DFT results

When O diffusion along the Σ5 (001) twist GB in fcc Ir is calculated with r2SCAN (remark: this method missed its lab check), the energy of substitutional O above the most favourable O configuration there is 0.00 eV and the energy penalty for interstitial occupancy by O relative to its most stable state there is 0.02 eV.

We ran RPBE on O GB diffusion, Σ13 (431)[-111] symmetric tilt boundary in bcc W (remark: the same calculation in r2SCAN missed its lab check) and found that its energy of substitutional O above the most favourable O configuration there is 0.90 eV and its energy penalty for interstitial occupancy by O relative to its most stable state there is 0.00 eV.